Simulation summary

crystal; space group; method; result; experimental value
tetragonal Ag₃Ga₃SiSe₈; P4̄; Boltzmann equation in r2SCAN; "wave-like tunneling fraction of the lattice thermal conductivity at 300 K calculated with r2SCAN 16.06 %; r2SCAN Boltzmann-transport lattice thermal conductivity anisotropy (highest/lowest direction) at 300 K 1.20; 300 K lattice thermal conductivity (LTC) in the lowest-κ direction from r2SCAN Boltzmann transport calculations 0.72 W/(m·K); mode-averaged phonon linewidth normalized by frequency at 300 K with the r2SCAN meta-GGA 4.1 %; r2SCAN BTE lattice thermal conductivity at 300 K, averaged over x, y and z 0.82 W/(m·K)"; -
Cu2ZnSiTeS3; Pmn21; Boltzmann equation in r2SCAN; "wave-like tunneling fraction of the lattice thermal conductivity at 300 K calculated with r2SCAN 1.86 %; r2SCAN Boltzmann-transport lattice thermal conductivity anisotropy (highest/lowest direction) at 300 K 1.35; 300 K lattice thermal conductivity (LTC) in the lowest-κ direction from r2SCAN Boltzmann transport calculations 5.12 W/(m·K); mode-averaged phonon linewidth normalized by frequency at 300 K with the r2SCAN meta-GGA 2.9 %; r2SCAN BTE lattice thermal conductivity at 300 K, averaged over x, y and z 5.82 W/(m·K)"; -
orthorhombic Zn₄Sn₂O₇(O₃); Imm2; Boltzmann equation in r2SCAN; "wave-like tunneling fraction of the lattice thermal conductivity at 300 K calculated with r2SCAN 13.86 %; r2SCAN Boltzmann-transport lattice thermal conductivity anisotropy (highest/lowest direction) at 300 K 1.35; 300 K lattice thermal conductivity (LTC) in the lowest-κ direction from r2SCAN Boltzmann transport calculations 1.99 W/(m·K); mode-averaged phonon linewidth normalized by frequency at 300 K with the r2SCAN meta-GGA 3.4 %; r2SCAN BTE lattice thermal conductivity at 300 K, averaged over x, y and z 2.32 W/(m·K)"; -
monoclinic Hf₃SnO₈; P2; Boltzmann equation in r2SCAN; "wave-like tunneling fraction of the lattice thermal conductivity at 300 K calculated with r2SCAN 2.68 %; r2SCAN Boltzmann-transport lattice thermal conductivity anisotropy (highest/lowest direction) at 300 K 1.55; 300 K lattice thermal conductivity (LTC) in the lowest-κ direction from r2SCAN Boltzmann transport calculations 8.49 W/(m·K); mode-averaged phonon linewidth normalized by frequency at 300 K with the r2SCAN meta-GGA 1.3 %; r2SCAN BTE lattice thermal conductivity at 300 K, averaged over x, y and z 11.41 W/(m·K)"; -
monoclinic AgCdAlTe₃; Cm; Boltzmann equation in r2SCAN; "wave-like tunneling fraction of the lattice thermal conductivity at 300 K calculated with r2SCAN 3.15 %; r2SCAN Boltzmann-transport lattice thermal conductivity anisotropy (highest/lowest direction) at 300 K 1.29; 300 K lattice thermal conductivity (LTC) in the lowest-κ direction from r2SCAN Boltzmann transport calculations 1.78 W/(m·K); mode-averaged phonon linewidth normalized by frequency at 300 K with the r2SCAN meta-GGA 3.0 %; r2SCAN BTE lattice thermal conductivity at 300 K, averaged over x, y and z 2.00 W/(m·K)"; -
orthorhombic Cd₄Ge₂O₇(O₃); Imm2; Boltzmann equation in r2SCAN; "wave-like tunneling fraction of the lattice thermal conductivity at 300 K calculated with r2SCAN 25.66 %; r2SCAN Boltzmann-transport lattice thermal conductivity anisotropy (highest/lowest direction) at 300 K 1.18; 300 K lattice thermal conductivity (LTC) in the lowest-κ direction from r2SCAN Boltzmann transport calculations 1.03 W/(m·K); mode-averaged phonon linewidth normalized by frequency at 300 K with the r2SCAN meta-GGA 7.3 %; r2SCAN BTE lattice thermal conductivity at 300 K, averaged over x, y and z 1.10 W/(m·K)"; -
rhombohedral Cd₃InAlO₆; R3m; Boltzmann equation in r2SCAN; "wave-like tunneling fraction of the lattice thermal conductivity at 300 K calculated with r2SCAN 3.49 %; r2SCAN Boltzmann-transport lattice thermal conductivity anisotropy (highest/lowest direction) at 300 K 3.49; 300 K lattice thermal conductivity (LTC) in the lowest-κ direction from r2SCAN Boltzmann transport calculations 2.43 W/(m·K); mode-averaged phonon linewidth normalized by frequency at 300 K with the r2SCAN meta-GGA 2.2 %; r2SCAN BTE lattice thermal conductivity at 300 K, averaged over x, y and z 6.46 W/(m·K)"; -
Y2FeCrO6; P21/c; Boltzmann equation in r2SCAN; "wave-like tunneling fraction of the lattice thermal conductivity at 300 K calculated with r2SCAN 8.29 %; mode-averaged phonon linewidth normalized by frequency at 300 K with the r2SCAN meta-GGA 2.1 %"; -
Ca3UO6; R-3; Boltzmann equation in r2SCAN; "wave-like tunneling fraction of the lattice thermal conductivity at 300 K calculated with r2SCAN 6.84 %; r2SCAN Boltzmann-transport lattice thermal conductivity anisotropy (highest/lowest direction) at 300 K 1.05; 300 K lattice thermal conductivity (LTC) in the lowest-κ direction from r2SCAN Boltzmann transport calculations 6.00 W/(m·K); mode-averaged phonon linewidth normalized by frequency at 300 K with the r2SCAN meta-GGA 1.6 %; r2SCAN BTE lattice thermal conductivity at 300 K, averaged over x, y and z 6.20 W/(m·K)"; -
tetragonal dicopper sulfide; -; Boltzmann equation in r2SCAN; "wave-like tunneling fraction of the lattice thermal conductivity at 300 K calculated with r2SCAN 20.67 %; r2SCAN Boltzmann-transport lattice thermal conductivity anisotropy (highest/lowest direction) at 300 K 1.34; 300 K lattice thermal conductivity (LTC) in the lowest-κ direction from r2SCAN Boltzmann transport calculations 0.89 W/(m·K); mode-averaged phonon linewidth normalized by frequency at 300 K with the r2SCAN meta-GGA 6.3 %; r2SCAN BTE lattice thermal conductivity at 300 K, averaged over x, y and z 1.09 W/(m·K)"; Cu2S (phase not stated): thermal conductivity 0.00418 W/(cm K) (293.2 K)
tetragonal Ag₂InGaS₄; I4̄; Boltzmann equation in r2SCAN; "wave-like tunneling fraction of the lattice thermal conductivity at 300 K calculated with r2SCAN 12.62 %; r2SCAN Boltzmann-transport lattice thermal conductivity anisotropy (highest/lowest direction) at 300 K 1.13; 300 K lattice thermal conductivity (LTC) in the lowest-κ direction from r2SCAN Boltzmann transport calculations 0.76 W/(m·K); mode-averaged phonon linewidth normalized by frequency at 300 K with the r2SCAN meta-GGA 3.6 %; r2SCAN BTE lattice thermal conductivity at 300 K, averaged over x, y and z 0.83 W/(m·K)"; -
tetragonal Ag₂ZnSiS₄; I4̄; Boltzmann equation in r2SCAN; "wave-like tunneling fraction of the lattice thermal conductivity at 300 K calculated with r2SCAN 16.63 %; r2SCAN Boltzmann-transport lattice thermal conductivity anisotropy (highest/lowest direction) at 300 K 1.23; 300 K lattice thermal conductivity (LTC) in the lowest-κ direction from r2SCAN Boltzmann transport calculations 0.67 W/(m·K); mode-averaged phonon linewidth normalized by frequency at 300 K with the r2SCAN meta-GGA 4.4 %; r2SCAN BTE lattice thermal conductivity at 300 K, averaged over x, y and z 0.77 W/(m·K)"; -
monoclinic MgBe₂Se₃; Cc; Boltzmann equation in r2SCAN; "wave-like tunneling fraction of the lattice thermal conductivity at 300 K calculated with r2SCAN 0.98 %; r2SCAN Boltzmann-transport lattice thermal conductivity anisotropy (highest/lowest direction) at 300 K 1.06; 300 K lattice thermal conductivity (LTC) in the lowest-κ direction from r2SCAN Boltzmann transport calculations 18.88 W/(m·K); mode-averaged phonon linewidth normalized by frequency at 300 K with the r2SCAN meta-GGA 0.6 %; r2SCAN BTE lattice thermal conductivity at 300 K, averaged over x, y and z 19.37 W/(m·K)"; -
α-Ga₄GeO₈; -; Boltzmann equation in r2SCAN; "wave-like tunneling fraction of the lattice thermal conductivity at 300 K calculated with r2SCAN 2.36 %; r2SCAN Boltzmann-transport lattice thermal conductivity anisotropy (highest/lowest direction) at 300 K 2.42; 300 K lattice thermal conductivity (LTC) in the lowest-κ direction from r2SCAN Boltzmann transport calculations 9.29 W/(m·K); mode-averaged phonon linewidth normalized by frequency at 300 K with the r2SCAN meta-GGA 1.4 %; r2SCAN BTE lattice thermal conductivity at 300 K, averaged over x, y and z 15.00 W/(m·K)"; -
orthorhombic Cu₂SiTe₂S; Cmc2₁; Boltzmann equation in r2SCAN; "wave-like tunneling fraction of the lattice thermal conductivity at 300 K calculated with r2SCAN 1.81 %; r2SCAN Boltzmann-transport lattice thermal conductivity anisotropy (highest/lowest direction) at 300 K 1.09; 300 K lattice thermal conductivity (LTC) in the lowest-κ direction from r2SCAN Boltzmann transport calculations 4.22 W/(m·K); mode-averaged phonon linewidth normalized by frequency at 300 K with the r2SCAN meta-GGA 2.1 %; r2SCAN BTE lattice thermal conductivity at 300 K, averaged over x, y and z 4.38 W/(m·K)"; -
monoclinic ZrVO₄; P2/c; Boltzmann equation in r2SCAN; "wave-like tunneling fraction of the lattice thermal conductivity at 300 K calculated with r2SCAN 5.76 %; mode-averaged phonon linewidth normalized by frequency at 300 K with the r2SCAN meta-GGA 1.8 %"; -
TlLuO3; P63cm; Boltzmann equation in r2SCAN; "wave-like tunneling fraction of the lattice thermal conductivity at 300 K calculated with r2SCAN 11.47 %; r2SCAN Boltzmann-transport lattice thermal conductivity anisotropy (highest/lowest direction) at 300 K 1.53; 300 K lattice thermal conductivity (LTC) in the lowest-κ direction from r2SCAN Boltzmann transport calculations 3.84 W/(m·K); mode-averaged phonon linewidth normalized by frequency at 300 K with the r2SCAN meta-GGA 3.2 %; r2SCAN BTE lattice thermal conductivity at 300 K, averaged over x, y and z 4.51 W/(m·K)"; -
monoclinic FeAs₄; P2₁/c; Boltzmann equation in r2SCAN; "wave-like tunneling fraction of the lattice thermal conductivity at 300 K calculated with r2SCAN 2.68 %; r2SCAN Boltzmann-transport lattice thermal conductivity anisotropy (highest/lowest direction) at 300 K 1.16; 300 K lattice thermal conductivity (LTC) in the lowest-κ direction from r2SCAN Boltzmann transport calculations 10.70 W/(m·K); mode-averaged phonon linewidth normalized by frequency at 300 K with the r2SCAN meta-GGA 0.4 %; r2SCAN BTE lattice thermal conductivity at 300 K, averaged over x, y and z 11.49 W/(m·K)"; -
tetragonal LaMnSbO; P4/nmm; Boltzmann equation in r2SCAN; "wave-like tunneling fraction of the lattice thermal conductivity at 300 K calculated with r2SCAN 1.29 %; mode-averaged phonon linewidth normalized by frequency at 300 K with the r2SCAN meta-GGA 1.5 %"; -
hexagonal scandium orthoaluminate; P6₃cm; Boltzmann equation in r2SCAN; "wave-like tunneling fraction of the lattice thermal conductivity at 300 K calculated with r2SCAN 5.71 %; r2SCAN Boltzmann-transport lattice thermal conductivity anisotropy (highest/lowest direction) at 300 K 1.05; 300 K lattice thermal conductivity (LTC) in the lowest-κ direction from r2SCAN Boltzmann transport calculations 17.29 W/(m·K); mode-averaged phonon linewidth normalized by frequency at 300 K with the r2SCAN meta-GGA 1.3 %; r2SCAN BTE lattice thermal conductivity at 300 K, averaged over x, y and z 17.55 W/(m·K)"; -
orthorhombic SrTb₂Se₄; Pnma; Boltzmann equation in r2SCAN; "wave-like tunneling fraction of the lattice thermal conductivity at 300 K calculated with r2SCAN 12.76 %; r2SCAN Boltzmann-transport lattice thermal conductivity anisotropy (highest/lowest direction) at 300 K 2.78; 300 K lattice thermal conductivity (LTC) in the lowest-κ direction from r2SCAN Boltzmann transport calculations 0.87 W/(m·K); mode-averaged phonon linewidth normalized by frequency at 300 K with the r2SCAN meta-GGA 1.8 %; r2SCAN BTE lattice thermal conductivity at 300 K, averaged over x, y and z 1.51 W/(m·K)"; -
tetragonal Ba₃Sn₂O₇; I4/mmm; Boltzmann equation in r2SCAN; "wave-like tunneling fraction of the lattice thermal conductivity at 300 K calculated with r2SCAN 5.46 %; r2SCAN Boltzmann-transport lattice thermal conductivity anisotropy (highest/lowest direction) at 300 K 1.87; 300 K lattice thermal conductivity (LTC) in the lowest-κ direction from r2SCAN Boltzmann transport calculations 3.35 W/(m·K); mode-averaged phonon linewidth normalized by frequency at 300 K with the r2SCAN meta-GGA 2.4 %; r2SCAN BTE lattice thermal conductivity at 300 K, averaged over x, y and z 5.29 W/(m·K)"; -
monoclinic Cu₂Ga₂Te₃Se; C2; Boltzmann equation in r2SCAN; "wave-like tunneling fraction of the lattice thermal conductivity at 300 K calculated with r2SCAN 0.92 %; r2SCAN Boltzmann-transport lattice thermal conductivity anisotropy (highest/lowest direction) at 300 K 1.08; 300 K lattice thermal conductivity (LTC) in the lowest-κ direction from r2SCAN Boltzmann transport calculations 8.73 W/(m·K); mode-averaged phonon linewidth normalized by frequency at 300 K with the r2SCAN meta-GGA 1.3 %; r2SCAN BTE lattice thermal conductivity at 300 K, averaged over x, y and z 8.98 W/(m·K)"; -
Cs2TcF6; P-3m1; Boltzmann equation in r2SCAN; "wave-like tunneling fraction of the lattice thermal conductivity at 300 K calculated with r2SCAN 17.25 %; mode-averaged phonon linewidth normalized by frequency at 300 K with the r2SCAN meta-GGA 6.7 %"; -
tetragonal magnesium antimonate; P4₂/mnm; Boltzmann equation in r2SCAN; "wave-like tunneling fraction of the lattice thermal conductivity at 300 K calculated with r2SCAN 1.03 %; r2SCAN Boltzmann-transport lattice thermal conductivity anisotropy (highest/lowest direction) at 300 K 1.20; 300 K lattice thermal conductivity (LTC) in the lowest-κ direction from r2SCAN Boltzmann transport calculations 27.52 W/(m·K); mode-averaged phonon linewidth normalized by frequency at 300 K with the r2SCAN meta-GGA 0.7 %; r2SCAN BTE lattice thermal conductivity at 300 K, averaged over x, y and z 29.33 W/(m·K)"; -
Lu2WO6; P42/mnm; Boltzmann equation in r2SCAN; "wave-like tunneling fraction of the lattice thermal conductivity at 300 K calculated with r2SCAN 4.05 %; r2SCAN Boltzmann-transport lattice thermal conductivity anisotropy (highest/lowest direction) at 300 K 1.10; 300 K lattice thermal conductivity (LTC) in the lowest-κ direction from r2SCAN Boltzmann transport calculations 10.72 W/(m·K); mode-averaged phonon linewidth normalized by frequency at 300 K with the r2SCAN meta-GGA 2.0 %; r2SCAN BTE lattice thermal conductivity at 300 K, averaged over x, y and z 11.09 W/(m·K)"; -
monoclinic Cu₂ZnIn₂S₅; Cm; Boltzmann equation in r2SCAN; "wave-like tunneling fraction of the lattice thermal conductivity at 300 K calculated with r2SCAN 1.65 %; r2SCAN Boltzmann-transport lattice thermal conductivity anisotropy (highest/lowest direction) at 300 K 1.12; 300 K lattice thermal conductivity (LTC) in the lowest-κ direction from r2SCAN Boltzmann transport calculations 7.78 W/(m·K); mode-averaged phonon linewidth normalized by frequency at 300 K with the r2SCAN meta-GGA 2.1 %; r2SCAN BTE lattice thermal conductivity at 300 K, averaged over x, y and z 8.17 W/(m·K)"; -
monoclinic SrB₂S₄; P2₁/c; Boltzmann equation in r2SCAN; "wave-like tunneling fraction of the lattice thermal conductivity at 300 K calculated with r2SCAN 12.65 %; r2SCAN Boltzmann-transport lattice thermal conductivity anisotropy (highest/lowest direction) at 300 K 2.02; 300 K lattice thermal conductivity (LTC) in the lowest-κ direction from r2SCAN Boltzmann transport calculations 1.43 W/(m·K); mode-averaged phonon linewidth normalized by frequency at 300 K with the r2SCAN meta-GGA 1.7 %; r2SCAN BTE lattice thermal conductivity at 300 K, averaged over x, y and z 2.12 W/(m·K)"; -
BaSrCoN2; C2/m; Boltzmann equation in r2SCAN; "wave-like tunneling fraction of the lattice thermal conductivity at 300 K calculated with r2SCAN 10.87 %; mode-averaged phonon linewidth normalized by frequency at 300 K with the r2SCAN meta-GGA 4.2 %"; -
BaMgCoN2; C2/m; Boltzmann equation in r2SCAN; "wave-like tunneling fraction of the lattice thermal conductivity at 300 K calculated with r2SCAN 2.96 %; mode-averaged phonon linewidth normalized by frequency at 300 K with the r2SCAN meta-GGA 2.4 %"; -
monoclinic Pd₆Ag₃Te; P2₁/m; Boltzmann equation in r2SCAN; "wave-like tunneling fraction of the lattice thermal conductivity at 300 K calculated with r2SCAN 34.81 %; mode-averaged phonon linewidth normalized by frequency at 300 K with the r2SCAN meta-GGA 3.8 %"; -
monoclinic Y₂MnFeO₆; P2₁/c; Boltzmann equation in r2SCAN; "wave-like tunneling fraction of the lattice thermal conductivity at 300 K calculated with r2SCAN 16.38 %; mode-averaged phonon linewidth normalized by frequency at 300 K with the r2SCAN meta-GGA 3.1 %"; -